DFT results

compound  symmetry  system  method  remark  result
Ni2Sc2Ge  Immm, No. 71  (010) biaxial strain, ε = +2%  PET-OMAD-S (machine-learned potential)  without LO-TO splitting  top zone-centre optical mode 270 1/cm
CaYPt4Zn2  P-6m2  -  r²SCAN  -  electronic DOS in a window of about ±0.2 eV centered on the Fermi energy 0.372 states/eV per atom
Al2InSe3  C2/m, No. 12  -  rVV10  -  max. Γ phonon freq. (computed cell) 420.7 1/cm
Al3P2As  Imm2, No. 44  at p = 3 GPa  GGA-PBEsol  without LO-TO splitting  top zone-centre optical mode 451 1/cm